Simulation summary

Within r2SCAN+rVV10, the (201) surface of L10 CuAu (space group P4/mmm) is found to have an E_vac − E_F of 4.89 eV.
A (103)-oriented surface of Nb3Mo (space group P4/mmm, tetragonal) was studied in r²SCAN, where its E_vac − E_F equals 4.18 eV.
Within r²SCAN, a (102)-oriented surface of PrNi2Bi2 (space group P4/nmm, tetragonal) (spin-unpolarized) is found to have an E_vac − E_F of 3.64 eV.
Within r²SCAN, a (111)-oriented surface of Dy2Co2In (space group Cmmm, orthorhombic) is found to have an E_vac − E_F of 3.81 eV.
A (310)-oriented surface of Li3LaPt2 (space group C2/m, monoclinic) was studied in r²SCAN, where its E_vac − E_F equals 2.85 eV.
The (001) surface of ThRh3As2 (space group C2/m) was studied in r²SCAN, where its E_vac − E_F equals 3.06 eV.
A (021)-oriented surface of LaGeSb (space group Cmcm, orthorhombic) was studied in r²SCAN, where its E_vac − E_F equals 4.37 eV.
Within r²SCAN, a (110)-oriented surface of MnNi3Ga (space group C2/c, monoclinic) is found to have an E_vac − E_F of 4.53 eV.
Within r²SCAN, a (101)-oriented surface of alpha-diplatinum silicide is found to have an E_vac − E_F of 4.96 eV. In the lab, Pt2Si (I4/mmm) shows a work function of 5.6 eV (approximate mid-value of reported values).
Within r²SCAN, a (30-32)-oriented surface of HfPdGa (space group P-62m, hexagonal) is found to have an E_vac − E_F of 4.08 eV.
A (11-20)-oriented surface of LaAu3 (space group P6_3/mmc, hexagonal) was studied in r²SCAN, where its E_vac − E_F equals 4.36 eV.
A (210)-oriented surface of A15 Ti3Pd was studied in r²SCAN, where its E_vac − E_F equals 3.86 eV.
Within r2SCAN+rVV10, a (01-12)-oriented surface of corundum-type titanium(III) oxide is found to have an E_vac − E_F of 2.95 eV. Experimentally, Ti2O3 (R-3c) has a work function of 3.9 eV (single crystal, (10-12) face, UHV cleaved).
A (10-11)-oriented surface of CaLu2Co9 (space group R-3m, rhombohedral) was studied in r²SCAN, where its E_vac − E_F equals 2.98 eV.
Within r²SCAN, a (0001)-oriented surface of In3Se2S2 (space group R-3m, rhombohedral) is found to have an E_vac − E_F of 3.97 eV.
Within r²SCAN, a (01-11)-oriented surface of Ba2InRuO6 (space group P-3m1, trigonal) is found to have an E_vac − E_F of 4.01 eV.
Within r²SCAN, a (111)-oriented surface of L12 Pd3Au is found to have an E_vac − E_F of 5.29 eV.
A (001)-oriented surface of Y3GaO (space group Cmcm, orthorhombic) was studied in r2SCAN+rVV10, where its E_vac − E_F equals 2.73 eV.
Within r²SCAN, a (100)-oriented surface of LiZrCu4 (space group F-43m, cubic) is found to have an E_vac − E_F of 3.74 eV.
A (111)-oriented surface of GdPd3 (space group Pm-3m, cubic) was studied in r²SCAN, where its E_vac − E_F equals 3.96 eV.
A (201)-oriented surface of YGa6 (space group P4/nbm, tetragonal) was studied in r²SCAN, where its E_vac − E_F equals 4.22 eV.
A (11-21)-oriented surface of omega-phase zirconium was studied in r²SCAN, where its E_vac − E_F equals 3.39 eV. Measurements on Zr (P63/mmc) find a work function of 4.21 eV (polycrystal, thermionic).
A (01-12)-oriented surface of Ta6MnAl6 (space group R-3m, rhombohedral) was studied in r²SCAN, where its E_vac − E_F equals 4.23 eV.
A (201)-oriented surface of Nb6InBi (space group Pm-3, cubic) was studied in r²SCAN, where its E_vac − E_F equals 4.01 eV.